Simulation summary

At the PET-OMAD-S (machine-learned potential) level, Sn substituting for Ga in InGa2Al2P5 in I-4m2 (1 in 6) shows a substitution energy E_sub of 0.83 eV.